MgYPdAu [F-43m] | optB86b-vdW (remark: doubtful: it includes the strain energy of another functional's geometry) | E_form -0.8 eV per atom
Hf3Ta2S2Se8 [Cm], sheet, 1 layer | r2SCAN+D3(BJ) | E_form -1.2 eV per atom
Al2S2Se [C2/m] | PET-MAD-S 1.6+D3(BJ) (machine-learned potential) | E_form -1.2 eV per atom
tetragonal ordered Ga0.8Al0.2Sb [I-4m2, #119] | DFT (PBEsol) | E_form -0.1 eV per atom
triclinic CuAuB2S4 [P1, #1] | DFT (PBEsol) | E_form -0.2 eV per atom
rhombohedral CoPt3Se8 [R-3m, #166] | r2SCAN+rVV10 | E_form -0.4 eV per atom
orthorhombic Ca2CdBi2 [Cmc2_1, #36] | PBEsol+D3(BJ) (remark: doubtful: it includes the strain energy of another functional's geometry) | E_form -0.7 eV per atom
tetragonal Fe3Pd2 [P4/mmm, #123] | WC (remark: doubtful: it includes the strain energy of another functional's geometry) | E_form 0.0 eV per atom
monoclinic CSi7 [C2/m, #12] | PET-OMat-S (machine-learned potential) (remark: doubtful: a label or description may not fit the structure that was computed) | E_form 0.8 eV per atom
LiZn7Ag6 [Amm2] | DFT (r2SCAN) | E_form -0.1 eV per atom
trigonal ordered Ba0.5Sr0.5ZnSn [P-3m1, #164] | DFT (PBEsol) | E_form -0.5 eV per atom
tetragonal ScMnSi [P4/nmm, #129] | DFT (r2SCAN) (remark: doubtful: it includes the strain energy of another functional's geometry) | E_form -0.6 eV per atom
AgAu3Al4O8 [Imm2] | DFT (PBEsol) | E_form -2.0 eV per atom
Li4Sr4As3P [Pm] | DFT (PBEsol) | E_form -1.0 eV per atom
hexagonal Sr3Ni [P6_322, #182] | hybrid DFT (HSE06) | E_form 0.0 eV per atom
tetragonal Sc4WRu5 [P4/mmm, #123] | PET-MAD-S 1.6 (machine-learned potential) | E_form -0.5 eV per atom